When Pd3Au4FeMn in Cm, No. 8 is calculated with BLYP, the magnetic moment is 0.9 μB per atom.
When MnGeTe3 in R-3, No. 148 is calculated with rVV10, the magnetic moment is 0.7 μB per atom.
When a freestanding sheet of Sn2VTi2S10 in C2/m, No. 12 (number of layers: 2) is calculated with r2SCAN+D3(BJ), the magnetic moment is 0.1 μB per atom.
We ran PBEsol on CrSbSe in P213, No. 198 and found that its magnetic moment is 1.0 μB per atom.
When the (110) surface of Ir3CoSi2 in Pmc21 (10.4 Å film) is calculated with HSEsol (remark: doubtful: the run may have ended in a false, metastable or unconverged electronic or spin state), the magnetic moment is 0.3 μB per atom.
We ran TM on a (101) slab of Al3Pd2Co in P4/mmm, No. 123 (t_film = 11.1 Å) and found that its magnetic moment is 0.1 μB per atom.
We ran r2SCAN on a (11-20) slab of AgNiF2 in R-3m, No. 166 (t_film = 7.3 Å) and found that its magnetic moment is 0.5 μB per atom.
We ran r2SCAN on AgPtMn2 in F222, No. 22 and found that its magnetic moment is 2.2 μB per atom.